Q: What does ωB97M-V/SMD//B3LYP-D4 give for the oxidative attack of HO2⁻ on the Si–Si bond of the SiF3–SiH2F cluster model of Si in water (3 more waters included explicitly, 1 mol dm⁻³ etchant, oxidation proceeds stepwise) (remark: this method missed its lab check)?
A: The Gibbs free energy of the product complex relative to the separated reactants at 25 °C is -655.1 kJ/mol.

Q: What does RPBE//r²SCAN+rVV10 give for the reaction Ge-H* + SiH3(NiPr2) → Ge-SiH3* + HNiPr2 (ligand exchange on a hydrogen-ended surface) on Ge(100)-(2×1), with one H on each dimer atom (1.28 nm² cell) (remark: not checked against measurements)?
A: The highest minimum-to-saddle barrier is 0.74 eV and the barrier of the reverse reaction, largest rise from a local minimum to a saddle point is 0.75 eV.

Task: estimate the harmonic transition-state theory on rev-vdW-DF2 result for the surface reaction Rh(cyclo[CCHCHCHCH])(cod)(ads) → Rh(cod)(ads) + cyclo[CCHCHCHCH](ads) on Rh(111) (cod: 1,5-cyclooctadiene) (remark: this method missed its lab check on barriers; an adsorbate's ring lies on the surface, and has nearly left its metal).
Answer: log10 kf(200 °C) in s⁻¹ 5.7, log10 kf(300 °C) in s⁻¹ 7.0 and log10 kf(400 °C) in s⁻¹ 7.9

Q: What does rev-vdW-DF2 give for an ordered monolayer of the phosphonic acid C12H24F3O3P (R-PO(OH)2 → RPO3H* + ½ H2, R = 12,12,12-trifluorododecyl) on bare Ni(111) (3.21 molecules per nm², 1 per cell) (remark: this kind of calculation missed its lab check; such tilts were far too large)?
A: The tilt angle of the tails relative to the surface normal is 54 degrees.

Task: estimate the RPBE//r²SCAN+rVV10 result for a rearranged form of bare C54-TiSi2(001), after adsorbing 7.7 Br per nm² (periodic surface cell, 1.57 nm² in area) (remark: a rebuilt layer, which a real surface needn't reach).
Answer: Φ 5.13 eV and shift in work function (ΔΦ) caused by the surface modification 0.83 eV

Task: estimate the DFT-r2SCAN result for the Be_Zr defect in monoclinic ZrO2 [P2_1/c] (charge -2, C1 symmetry, atom: the defect's Be, with 3 O and 1 Zr as neighbours).
Answer: largest wavenumber from the one-atom partial Hessian (rest of the lattice frozen) 892 cm^-1, single-atom vibrational frequency along the axis of intermediate stiffness with all other atoms frozen 706 cm^-1 and single-atom vibrational frequency in the softest direction with all other atoms frozen 491 cm^-1

Task: estimate the DFT-r2SCAN result for an O atom (bonded to 3 In and 1 Zn; 3.50 Å from the defect) at an O vacancy holding two H (charge +2; as one H on metal and a hydroxyl; the missing O was bonded to 1 In and 2 Zn; nearest metals Zn at 1.7 Å, In at 2.1 Å, Zn at 2.5 Å, In at 3.4 Å and In at 3.5 Å) in amorphous In-Zn-O with In:Zn = 2:1 (remark: such values missed their lab check; a learned potential made the glass).
Answer: ¹⁷O quadrupolar coupling constant C_Q 1.27 MHz and η (EFG) 0.53

Task: estimate the DFT-PBEsol result for F segregated at the Σ5 (210)[001] symmetric tilt grain boundary in fcc Au (Γ = 1/0.76 atoms/nm²) (remark: only its sign in r2SCAN was checked against measurements).
Answer: Rice-Wang strengthening energy per solute atom (positive = strengthening, negative = embrittling), solute in its most stable site on either fracture surface -1.01 eV

Q: What does HSE06 on r²SCAN geometries give for a Zn atom (bonded to 4 O; 2.95 Å from the defect) at interstitial H (charge +1; as a hydroxyl; nearest metals Zn at 2.5 Å, Zn at 2.5 Å, Zn at 2.6 Å, Zn at 2.8 Å and Zn at 2.9 Å) in amorphous Ga-Zn-O with Ga:Zn = 1:5 (remark: such values missed their lab check; a learned potential made the glass; includes a lasting rearrangement of the glass)?
A: The C_Q(⁶⁷Zn) is 33.1 MHz.

Task: estimate the PBE0-D3(BJ)/SMD//B3LYP-D4 result for the aqueous cleavage of the Ge-Ge bond of Ge(OH)2-Ge on an edge of a ten-atom cage cut from germanium and capped with H, as on a (100) face (a cluster model of germanium) by water (+3 explicit H2O, pure H2O, direct, no adduct) (remark: this method missed its lab check; rough, as its top isn't a saddle; ωB97M-V's barriers for Ge and SiGe are far above those from measured etch rates).
Answer: maximum Gibbs energy rise from the reactants or any minimum to a later transition state at 25 °C 129.0 kJ/mol and log10 of the Eyring rate constant per bond (s⁻¹) in pure water at 25 °C -9.8

Q: What does rev-vdW-DF2//r²SCAN+rVV10 give for the reaction O-SiHMe2* + H2O → O-SiMe2(OH)* + H2 (co-reactant's ligand exchange; following O-H* + SiH2Me2 → O-SiHMe2* + H2; the grafted Si is bonded to one O of the surface) on OH-terminated α-cristobalite SiO2(101) with 4.9 OH nm⁻² as single silanols (simulation box cross-sectional area: 1.63 nm2) (remark: not checked against measurements)?
A: The initial-state adsorption energy ΔE_ads (negative if energetically favourable) is -0.65 eV, the E(separated products) − E(separated reactants) is -1.35 eV, the energy of reaction with all products still adsorbed, relative to the isolated reactants is -1.42 eV and the energy of desorption of the volatile reaction product is 0.07 eV.

Q: What does ωB97M-V/C-PCM//B3LYP-D4 give for the aqueous cleavage of the In-O bond of In(OH)2(H2O)-OSn(OH)3 (a cluster model of an oxide of In, Ga, Zn or Sn, such as IGZO or ITO) by OH⁻ (microsolvated by 3 additional H2O, c(etchant) = 1 mol/L, bond hydrolysis) (remark: this method missed its lab check; the change with temperature is unreliable; the metal has fewer neighbors than in many solids, so may react far more easily than its film; the metal may hold too few waters; ωB97M-V's barriers on metals are below measured ones; forms with a further bridge, which can be much lower, were left out)?
A: The per-bond log10 TST rate (rate in s⁻¹) for 1 M etchant at T = 80 °C is 7.4.